Task: estimate the LDA (VWN) result for LuYLi2S4 (space group I-4m2, #119) (remark: doubtful: it includes the strain energy of another functional's geometry).
Answer: enthalpy of mixing ΔH_mix from the I41/amd end members LiLuS2 and LiYS2 2.704 meV/atom